Crystal, Space group, System, Functional, (V − V0)/V0 [%]
Cs2GeF2Cl4, I4/mmm, at 3 GPa, DFT-r2SCAN, -14.67
Ca2NI, No. 194, under 1 GPa pressure, DFT-r2SCAN, -1.734
otavite (cadmium carbonate), -, under 4.5 GPa pressure, DFT-r2SCAN, -4.051
vanadium(III) sulfide (V2S3), No. 167, under 2 GPa pressure, DFT-r2SCAN, -1.501
ordered Mg0.5Zn0.5O, No. 123, under 15 GPa pressure, DFT-r2SCAN, -6.888
ordered Cd0.4Zn0.6S0.4Te0.6, No. 160, under 1 GPa pressure, DFT-HSE06, -1.878
HfTi2C3, No. 164, under 10 GPa pressure, DFT-PBEsol, -4.528
RbMgSb, No. 129, under 0.5 GPa pressure, DFT-r2SCAN, -2.084